{"formula": "hexagonal La2O3", "sg": "P-3m1", "case": "Sn substituting for La, charge -2, spin 1/2, about C1 symmetry, nucleus: La with 7 O at 2.34 to 3.04 Å, 3.67 Å from the atom with the most spin", "xc": "r2SCAN on HSE06 geometries", "remark": "this charge is never the stable one; the isotropic part lacks core polarization", "¹³⁹La isotropic hyperfine coupling constant [MHz]": 21.9, "¹³⁹La dipolar hyperfine term A_dip (A∥ = A_iso + 2A_dip) [MHz]": 5.27}